[DFT (r2SCAN)] CuO (space group P4_2/mmc), substitutional H impurity at the O site (HO), 1 out of 16: energy of substitution = 2.07 eV
[HSE06@PBE] α-quartz SiO2 (space group P3_121), neutral O interstitial (O_i), 27 atoms/cell: computed largest Eg near the Fermi energy = 7.125 eV, computed E_LUMO − E_HOMO = 7.125 eV; vs experimental value: undoped SiO2 (α-quartz, P3121): band gap 8.9 eV
[RPBE] TiAl2GaO6 (space group R3): largest atomic spin magnetic moment = 0.776 μ_B
[DFT (PBE)] In2Ga4AlSb7 (space group R3m), substitutional Se impurity at the Sb site (SeSb) (site 2 of 7), 4.76% Se-doped: computed E_LUMO − E_HOMO = 0.000 eV